SrAuS2 (C2/m) by HSE06 → first-shell ⟨d⟩ at the S site 2.370 angstrom
C18H8N4S2 (#12) by r²SCAN+D3(BJ) → first-shell ⟨d⟩ at the S site 1.662 angstrom
NbS4Ti (#12) by PBEsol → first-shell ⟨d⟩ at the S site 2.405 angstrom
C4H6S2 (#14) by HSE06+D3 → first-shell ⟨d⟩ at the S site 1.493 angstrom
Nb3S10V (#6) by r²SCAN → first-shell ⟨d⟩ at the S site 2.354 angstrom